[DFT-r2SCAN] Y9In3N2 (space group P-3m1): temperature derivative of thermal pressure in the a direction at room temperature = 2.5 MPa/K, thermal pressure coefficient along the b axis at room temperature = 2.5 MPa/K, thermal pressure slope ∂P_th/∂T along c at room temperature = 2.4 MPa/K
[DFT-r2SCAN] In2S3 (space group I41/amd): temperature derivative of thermal pressure in the a direction at room temperature = 1.6 MPa/K, thermal pressure coefficient along the b axis at room temperature = 1.6 MPa/K, thermal pressure slope ∂P_th/∂T along c at room temperature = 1.5 MPa/K
[r²SCAN+rVV10] delta-Sb2Te: temperature derivative of thermal pressure in the a direction at room temperature = 1.6 MPa/K, thermal pressure coefficient along the b axis at room temperature = 1.6 MPa/K, thermal pressure slope ∂P_th/∂T along c at room temperature = 1.3 MPa/K
[r²SCAN+U] YCoO3 (space group Pnma): temperature derivative of thermal pressure in the a direction at room temperature = 3.1 MPa/K, thermal pressure coefficient along the b axis at room temperature = 4.9 MPa/K, thermal pressure slope ∂P_th/∂T along c at room temperature = 4.5 MPa/K
[DFT-r2SCAN] RuIn3 (space group P4_2/mnm): temperature derivative of thermal pressure in the a direction at room temperature = 2.4 MPa/K, thermal pressure coefficient along the b axis at room temperature = 2.4 MPa/K, thermal pressure slope ∂P_th/∂T along c at room temperature = 2.1 MPa/K
[DFT-r2SCAN] ilmenite-type MgGeO3 (space group R-3): temperature derivative of thermal pressure in the a direction at room temperature = 4.1 MPa/K, thermal pressure coefficient along the b axis at room temperature = 4.1 MPa/K, thermal pressure slope ∂P_th/∂T along c at room temperature = 3.9 MPa/K
[DFT-r2SCAN] Ba2MgGe2O7 (space group P-421m): temperature derivative of thermal pressure in the a direction at room temperature = 1.9 MPa/K, thermal pressure coefficient along the b axis at room temperature = 1.9 MPa/K, thermal pressure slope ∂P_th/∂T along c at room temperature = 2.1 MPa/K
[DFT-r2SCAN] orthorhombic PdGe: temperature derivative of thermal pressure in the a direction at room temperature = 5.1 MPa/K, thermal pressure coefficient along the b axis at room temperature = 4.3 MPa/K, thermal pressure slope ∂P_th/∂T along c at room temperature = 5.6 MPa/K
[DFT-r2SCAN] Ti5Ge3 (space group P6_3/mcm): temperature derivative of thermal pressure in the a direction at room temperature = 2.9 MPa/K, thermal pressure coefficient along the b axis at room temperature = 2.9 MPa/K, thermal pressure slope ∂P_th/∂T along c at room temperature = 4.4 MPa/K
[DFT-r2SCAN] InGaO3 (space group R-3): temperature derivative of thermal pressure in the a direction at room temperature = 4.1 MPa/K, thermal pressure coefficient along the b axis at room temperature = 4.1 MPa/K, thermal pressure slope ∂P_th/∂T along c at room temperature = 3.8 MPa/K
[r²SCAN+rVV10] GeTe2 (space group I-42d): temperature derivative of thermal pressure in the a direction at room temperature = 0.55 MPa/K, thermal pressure coefficient along the b axis at room temperature = 0.55 MPa/K, thermal pressure slope ∂P_th/∂T along c at room temperature = 0.79 MPa/K
[DFT-r2SCAN] wurtzite-derived Zn2PN3: temperature derivative of thermal pressure in the a direction at room temperature = 3.0 MPa/K, thermal pressure coefficient along the b axis at room temperature = 3.3 MPa/K, thermal pressure slope ∂P_th/∂T along c at room temperature = 2.4 MPa/K
[DFT-r2SCAN] CuGe2P3 (space group Imm2): temperature derivative of thermal pressure in the a direction at room temperature = 1.7 MPa/K, thermal pressure coefficient along the b axis at room temperature = 1.9 MPa/K, thermal pressure slope ∂P_th/∂T along c at room temperature = 1.9 MPa/K
[DFT-r2SCAN] Ti3Sn (space group Cmcm): temperature derivative of thermal pressure in the a direction at room temperature = 4.3 MPa/K, thermal pressure coefficient along the b axis at room temperature = 2.2 MPa/K, thermal pressure slope ∂P_th/∂T along c at room temperature = 3.4 MPa/K
[DFT-r2SCAN] D0a Cu3Al: temperature derivative of thermal pressure in the a direction at room temperature = 6.4 MPa/K, thermal pressure coefficient along the b axis at room temperature = 6.5 MPa/K, thermal pressure slope ∂P_th/∂T along c at room temperature = 6.2 MPa/K
[r²SCAN+U] pyrophanite (MnTiO3): temperature derivative of thermal pressure in the a direction at room temperature = 4.4 MPa/K, thermal pressure coefficient along the b axis at room temperature = 4.4 MPa/K, thermal pressure slope ∂P_th/∂T along c at room temperature = 4.2 MPa/K
[DFT-r2SCAN] AlB2-type TiB2: temperature derivative of thermal pressure in the a direction at room temperature = 3.5 MPa/K, thermal pressure coefficient along the b axis at room temperature = 3.5 MPa/K, thermal pressure slope ∂P_th/∂T along c at room temperature = 4.1 MPa/K
[DFT-r2SCAN] CdZnS2 (space group Pmc2_1): temperature derivative of thermal pressure in the a direction at room temperature = 1.3 MPa/K, thermal pressure coefficient along the b axis at room temperature = 1.3 MPa/K, thermal pressure slope ∂P_th/∂T along c at room temperature = 1.2 MPa/K
[r²SCAN+rVV10] In2GeSe (space group I-42d): temperature derivative of thermal pressure in the a direction at room temperature = 1.0 MPa/K, thermal pressure coefficient along the b axis at room temperature = 1.0 MPa/K, thermal pressure slope ∂P_th/∂T along c at room temperature = 1.0 MPa/K
[DFT-r2SCAN] YCu2Ge2 (space group I4/mmm): temperature derivative of thermal pressure in the a direction at room temperature = 4.9 MPa/K, thermal pressure coefficient along the b axis at room temperature = 4.9 MPa/K, thermal pressure slope ∂P_th/∂T along c at room temperature = 3.9 MPa/K
[DFT-r2SCAN] Sr2Zr7O16 (space group R-3): temperature derivative of thermal pressure in the a direction at room temperature = 4.0 MPa/K, thermal pressure coefficient along the b axis at room temperature = 4.0 MPa/K, thermal pressure slope ∂P_th/∂T along c at room temperature = 4.2 MPa/K
[DFT-r2SCAN] Cu2FeSiS4 (space group Pmn2_1): temperature derivative of thermal pressure in the a direction at room temperature = 2.0 MPa/K, thermal pressure coefficient along the b axis at room temperature = 2.3 MPa/K, thermal pressure slope ∂P_th/∂T along c at room temperature = 2.1 MPa/K
[DFT-r2SCAN] LiBC (space group P63/mmc): temperature derivative of thermal pressure in the a direction at room temperature = 1.7 MPa/K, thermal pressure coefficient along the b axis at room temperature = 1.7 MPa/K, thermal pressure slope ∂P_th/∂T along c at room temperature = 4.4 MPa/K
[r²SCAN+rVV10] Y2C electride (space group R-3m): temperature derivative of thermal pressure in the a direction at room temperature = 1.9 MPa/K, thermal pressure coefficient along the b axis at room temperature = 1.9 MPa/K, thermal pressure slope ∂P_th/∂T along c at room temperature = 0.73 MPa/K